[r2SCAN + SOC] beta-BaB2O4, free holes (remark: The holes are so heavy that they may hop rather than move in bands, which the calculation assumes): S at carrier concentration 1e+18 cm⁻³ and T = 300 K = 726 μV/K, S at carrier concentration 1e+19 cm⁻³ and T = 300 K = 527 μV/K, S at carrier concentration 1e+20 cm⁻³ and T = 300 K = 329 μV/K, S at carrier concentration 1e+21 cm⁻³ and T = 300 K = 131 μV/K
[r2SCAN + SOC] Sr4N2S (space group Cmcm), electrons (remark: The undoped crystal's own electrons and holes change the coefficient by 10 μV/K or more up to 10¹⁸ per cm³ at 900 K, and the second set's often at heavier doping and lower temperature too. Those values hang on the gap, and on giving electrons and holes the same relaxation time. r2SCAN usually makes a gap too narrow. HSE06 gives these bands a gap of 1.32 eV): S at carrier concentration 1e+18 cm⁻³ and T = 300 K = -350 μV/K, S at carrier concentration 1e+19 cm⁻³ and T = 300 K = -167 μV/K, S at carrier concentration 1e+20 cm⁻³ and T = 300 K = -53 μV/K
[r2SCAN + SOC] SrSbSe2F (space group P4/nmm, tetragonal), electron transport (remark: The undoped crystal's own electrons and holes change the coefficient by 10 μV/K or more up to 10¹⁹ per cm³ at 300 K, up to 10²⁰ at 600 K and up to 10²⁰ at 900 K, and the second set's often at heavier doping and lower temperature too. Those values, of which some even have their sign reversed, hang on the gap, and on giving electrons and holes the same relaxation time. r2SCAN usually makes a gap too narrow. HSE06 gives these bands a gap of 0.06 eV): S at carrier concentration 1e+18 cm⁻³ and T = 300 K = 4 μV/K, S at carrier concentration 1e+19 cm⁻³ and T = 300 K = -92 μV/K, S at carrier concentration 1e+20 cm⁻³ and T = 300 K = -82 μV/K, S at carrier concentration 1e+21 cm⁻³ and T = 300 K = -51 μV/K
[HSE06 + SOC] Zn3BeSe4 (space group I-42m, tetragonal), electron transport: S at carrier concentration 1e+18 cm⁻³ and T = 300 K = -263 μV/K, S at carrier concentration 1e+19 cm⁻³ and T = 300 K = -99 μV/K, S at carrier concentration 1e+20 cm⁻³ and T = 300 K = -26 μV/K
[HSE06 + SOC] KCuThS3 (space group Cmcm, orthorhombic), electron transport: S at carrier concentration 1e+18 cm⁻³ and T = 300 K = -488 μV/K, S at carrier concentration 1e+19 cm⁻³ and T = 300 K = -292 μV/K, S at carrier concentration 1e+20 cm⁻³ and T = 300 K = -123 μV/K, S at carrier concentration 1e+21 cm⁻³ and T = 300 K = -30 μV/K
[HSE06 + SOC] In4B6O15 (space group R3), electrons: S at carrier concentration 1e+18 cm⁻³ and T = 300 K = -415 μV/K, S at carrier concentration 1e+19 cm⁻³ and T = 300 K = -223 μV/K, S at carrier concentration 1e+20 cm⁻³ and T = 300 K = -75 μV/K
[HSE06 + SOC] Mg3ZnO4 (space group R-3m, rhombohedral), electron transport: S at carrier concentration 1e+18 cm⁻³ and T = 300 K = -363 μV/K, S at carrier concentration 1e+19 cm⁻³ and T = 300 K = -176 μV/K, S at carrier concentration 1e+20 cm⁻³ and T = 300 K = -51 μV/K
[HSE06 + SOC] Ag2GeTeS2 (space group Imm2, orthorhombic), free holes: S at carrier concentration 1e+18 cm⁻³ and T = 300 K = 426 μV/K, S at carrier concentration 1e+19 cm⁻³ and T = 300 K = 234 μV/K, S at carrier concentration 1e+20 cm⁻³ and T = 300 K = 92 μV/K, S at carrier concentration 1e+21 cm⁻³ and T = 300 K = 30 μV/K
[HSE06 + SOC] Sr3(AsO4)2 (space group R-3m, rhombohedral), electron transport: S at carrier concentration 1e+18 cm⁻³ and T = 300 K = -377 μV/K, S at carrier concentration 1e+19 cm⁻³ and T = 300 K = -189 μV/K, S at carrier concentration 1e+20 cm⁻³ and T = 300 K = -57 μV/K
[HSE06 + SOC] Sr2Ta2O7 (space group Cmc2_1, orthorhombic), electron transport: S at carrier concentration 1e+18 cm⁻³ and T = 300 K = -503 μV/K, S at carrier concentration 1e+19 cm⁻³ and T = 300 K = -307 μV/K, S at carrier concentration 1e+20 cm⁻³ and T = 300 K = -131 μV/K, S at carrier concentration 1e+21 cm⁻³ and T = 300 K = -34 μV/K
[r2SCAN + SOC] stillwellite-type LaGeBO5 (space group P3_1, trigonal), electron transport: S at carrier concentration 1e+18 cm⁻³ and T = 300 K = -433 μV/K, S at carrier concentration 1e+19 cm⁻³ and T = 300 K = -240 μV/K, S at carrier concentration 1e+20 cm⁻³ and T = 300 K = -80 μV/K, S at carrier concentration 1e+21 cm⁻³ and T = 300 K = 9 μV/K
[r2SCAN + SOC] RbDyS2 (space group R-3m, rhombohedral), free holes: S at carrier concentration 1e+18 cm⁻³ and T = 300 K = 512 μV/K, S at carrier concentration 1e+19 cm⁻³ and T = 300 K = 319 μV/K, S at carrier concentration 1e+20 cm⁻³ and T = 300 K = 159 μV/K, S at carrier concentration 1e+21 cm⁻³ and T = 300 K = 44 μV/K